Calculated properties

a free-standing (100) slab of polar orthorhombic (Pca21) ZrO2 with 6 cation layers (polar axis along c, 1×2 supercell, clean surfaces, 2 Al substituting for Zr in the outermost cation layer, 1 O vacancy, both per 51 Å² supercell) was studied in PBEsol on r2SCAN+rVV10 geometries (remark: the same calculation in r2SCAN+rVV10 missed its lab check; includes the doped film's leaving its phase with the dopants in the middle), where its segregation energy from the film's middle (negative if favorable) equals -0.596 eV per Al. a free-standing (101) film of 6 cation layers cut from tetragonal (P42/nmc) HfO2 (indexed on a 3.6 × 3.6 × 5.2 Å cell, bare, doped with 1 Al for Hf and 1 F for O per 45 Å² cell, dopants in the outermost cation layer) was studied in one-shot HSE06 on r2SCAN+rVV10 orbitals and geometries (remark: the same calculation in r2SCAN+rVV10 missed its lab check; the doped film is only metastable; the doped film is only metastable with the dopants in the middle), where its segregation energy from the film's middle (negative if favorable) equals -1.157 eV per Al.